Calculated properties

Calculations on Be on Al's site in In3AlAs4 (P-43m) (an ordered alloy) with r2SCAN+rVV10 yield a Bader charge of the Be atom (defect charge -1) of 1.58 e.